Computed values

| compound | space group | system | functional | remark | result |
|---|---|---|---|---|---|
| ramsdellite-type titanium(IV) oxide | - | substitutional Sb on the Ti site, 6.25% Sb doping | PBEsol | - | cell spin magnetic moment 0.963 Bohr magnetons; largest local magnetic moment (spin contribution) 0.098 Bohr magnetons |
| orthorhombic Cd₃ZnS₃Se | Amm2, no. 38 | substitutional Au on the Cd site (next to 2 S and 2 Se), 1-in-12 replacement | r²SCAN | - | cell spin magnetic moment 1 Bohr magnetons; largest local magnetic moment (spin contribution) 0.196 Bohr magnetons |
| trigonal YScCu₂O₄ | P3̄m1, no. 164 | substitutional Cl on the O site (site 2 of 2), 1-in-16 replacement | r²SCAN | - | cell spin magnetic moment 1 Bohr magnetons; largest local magnetic moment (spin contribution) 0.157 Bohr magnetons |
| pyrite-type plumbic oxide | Pa3̄, no. 205 | substitutional Al on the Pb site, 1-in-16 replacement | GAM | doubtful: the cell isn't fully relaxed | cell spin magnetic moment 0.095 Bohr magnetons; largest local magnetic moment (spin contribution) 0.016 Bohr magnetons |
| tetragonal Mg₂Rh₅NiB₂ | P4/mbm, no. 127 | neutral Ni-site vacancy, calculated in a cell of 40 atoms | TASK | doubtful | cell spin magnetic moment 4.563 Bohr magnetons |
| tetragonal Ba₂CuSi₂O₇ | P4̄2₁m, no. 113 | substitutional Bi on the Si site, 1-in-8 replacement | EV93 | - | cell spin magnetic moment 4.996 Bohr magnetons; largest local magnetic moment (spin contribution) 0.661 Bohr magnetons |
| A-site-ordered perovskite YMn₃Al₄O₁₂ | - | substitutional Cd on the Mn site, 1-in-6 replacement | LDA+U | not the ground state; doubtful | cell spin magnetic moment 19 Bohr magnetons |
| rhombohedral SrAg₆F₈ | R3̄, no. 148 | substitutional S on the F site (7-fold site), 1-in-16 replacement | HSE06 | - | cell spin magnetic moment 1 Bohr magnetons |
| orthorhombic Ga₂Al₅N₇ | Imm2, no. 44 | substitutional C on the N site (site 2 of 4), 2.86% C doping | LDA | - | cell spin magnetic moment 0.999 Bohr magnetons; largest local magnetic moment (spin contribution) 0.275 Bohr magnetons |
| sodalite-type C4A3 | - | substitutional Pb on the Al site, 1-in-12 replacement | mBJ | - | cell spin magnetic moment 1 Bohr magnetons; largest local magnetic moment (spin contribution) 0.176 Bohr magnetons |
| triclinic Na₃Sr₃La₃O₂F₁₆ | P1, no. 1 | middle one of the dopant pairs | PBEsol | - | cell spin magnetic moment 2 Bohr magnetons; largest local magnetic moment (spin contribution) 0.876 Bohr magnetons; pair interaction energy E_int (negative values indicate attraction) -0.005 eV |
| tetragonal Ba₂F₂BrI | P4mm, no. 99 | substitutional Te on the Br site, 1-in-4 replacement | PBEsol+D3(BJ) | - | cell spin magnetic moment 1 Bohr magnetons; largest local magnetic moment (spin contribution) 0.748 Bohr magnetons |
| cubic HoOH | F4̄3m, no. 216 | substitutional N on the O site, 25% N doping | PBEsol+U | - | cell spin magnetic moment 15 Bohr magnetons; largest local magnetic moment (spin contribution) 3.918 Bohr magnetons |
| monoclinic ordered In₀.₈Al₀.₂N | Cm, no. 8 | neutral In-site vacancy (site 2 of 4), calculated in a cell of 30 atoms | r²SCAN | - | cell spin magnetic moment 3 Bohr magnetons; largest local magnetic moment (spin contribution) 0.704 Bohr magnetons |
| Ga2SeS | P-6m2 | Ge substituting for Ga (site 2 of 4), 1 in 24 | r²SCAN+D3(BJ) | doubtful | cell spin magnetic moment 0.250 Bohr magnetons; largest local magnetic moment (spin contribution) 0.051 Bohr magnetons |
| triclinic K₂B₂Se₇ | P1̄, no. 2 | neutral B antisite on the Se site (site 3 of 4), calculated in a cell of 44 atoms | HLE17 | - | cell spin magnetic moment 1.074 Bohr magnetons; largest local magnetic moment (spin contribution) 0.435 Bohr magnetons |